{"formula": "Pt3Cu4", "sg": "R-3", "xc": "r²SCAN", "perceptual lightness L*": 84, "CIELAB a*": 0.00, "color parameter b*": 7, "chroma C*": 7}
{"formula": "LaTcSi", "sg": "P4/nmm", "xc": "r²SCAN", "perceptual lightness L*": 72, "CIELAB a*": -2, "color parameter b*": 5, "chroma C*": 5}
{"formula": "La2IrGa3", "sg": "Fmmm", "xc": "r²SCAN", "perceptual lightness L*": 71, "CIELAB a*": 7, "color parameter b*": -3, "chroma C*": 7}
{"formula": "Ag8InGa2", "sg": "C2/m", "xc": "r²SCAN", "perceptual lightness L*": 90, "CIELAB a*": -1, "color parameter b*": 5, "chroma C*": 5}
{"formula": "BaCu5Al2", "sg": "Immm", "xc": "r²SCAN", "perceptual lightness L*": 88, "CIELAB a*": 2, "color parameter b*": 14, "chroma C*": 15}
{"formula": "UHfN2", "sg": "R-3m", "xc": "r²SCAN", "perceptual lightness L*": 72, "CIELAB a*": 4, "color parameter b*": 16, "chroma C*": 17}
{"formula": "Y2RhAuIn4", "sg": "Amm2", "xc": "r²SCAN", "perceptual lightness L*": 77, "CIELAB a*": 3, "color parameter b*": 1, "chroma C*": 3}
{"formula": "Sc3Cu8In", "sg": "P3m1", "xc": "r²SCAN", "perceptual lightness L*": 80, "CIELAB a*": 2, "color parameter b*": 3, "chroma C*": 4}
{"formula": "Nb5Ni4P4", "sg": "I4/m", "xc": "r²SCAN", "perceptual lightness L*": 77, "CIELAB a*": 0.00, "color parameter b*": 2, "chroma C*": 2}
{"formula": "Sc4Rh2PdSn", "sg": "R-3m", "xc": "r²SCAN", "perceptual lightness L*": 64, "CIELAB a*": 8, "color parameter b*": -5, "chroma C*": 9}
{"formula": "ScZr12Al3", "sg": "P4/mmm", "xc": "r²SCAN", "perceptual lightness L*": 80, "CIELAB a*": 0.00, "color parameter b*": 2, "chroma C*": 2}
{"formula": "Li2Pt3B", "sg": "P4_332", "xc": "r²SCAN", "perceptual lightness L*": 81, "CIELAB a*": -2, "color parameter b*": 3, "chroma C*": 3}
{"formula": "VNi2Ir2", "sg": "C2/m", "xc": "r²SCAN", "perceptual lightness L*": 86, "CIELAB a*": 0.00, "color parameter b*": -3, "chroma C*": 3}
{"formula": "Ba2Pd2Cu15", "sg": "R-3m", "xc": "r²SCAN", "perceptual lightness L*": 79, "CIELAB a*": 3, "color parameter b*": 2, "chroma C*": 4}
{"formula": "Ag5Br4Cl2", "sg": "C2/m", "xc": "r2SCAN+rVV10", "perceptual lightness L*": 38, "CIELAB a*": -2, "color parameter b*": -5, "chroma C*": 6}
{"formula": "TaMn2Al5", "sg": "I4/mmm", "xc": "r²SCAN", "perceptual lightness L*": 78, "CIELAB a*": 2, "color parameter b*": 2, "chroma C*": 3}
{"formula": "Ba2Ir4Sn3Sb", "sg": "P-4m2", "xc": "r²SCAN", "perceptual lightness L*": 76, "CIELAB a*": 1, "color parameter b*": 5, "chroma C*": 5}
{"formula": "La3Pd2Ag9", "sg": "Immm", "xc": "r²SCAN", "perceptual lightness L*": 76, "CIELAB a*": 4, "color parameter b*": 4, "chroma C*": 6}
{"formula": "Hf4Pd15In", "sg": "P4/mmm", "xc": "r²SCAN", "perceptual lightness L*": 82, "CIELAB a*": -2, "color parameter b*": -3, "chroma C*": 3}
{"formula": "TaSiAs", "sg": "P4/nmm", "xc": "r²SCAN", "perceptual lightness L*": 75, "CIELAB a*": 2, "color parameter b*": -3, "chroma C*": 4}
{"formula": "Ba2Mg4AgSn3", "sg": "P-4m2", "xc": "r²SCAN", "perceptual lightness L*": 72, "CIELAB a*": 1, "color parameter b*": -7, "chroma C*": 7}
{"formula": "Y5Ru4Ga", "sg": "P4/mmm", "xc": "r²SCAN", "perceptual lightness L*": 72, "CIELAB a*": 3, "color parameter b*": 3, "chroma C*": 5}
{"formula": "MgFe4Al8", "sg": "I4/mmm", "xc": "r²SCAN", "perceptual lightness L*": 75, "CIELAB a*": 2, "color parameter b*": -1, "chroma C*": 2}
{"formula": "TaNb2Al2", "sg": "P4/mbm", "xc": "r²SCAN", "perceptual lightness L*": 75, "CIELAB a*": 0.00, "color parameter b*": 0.00, "chroma C*": 0.00}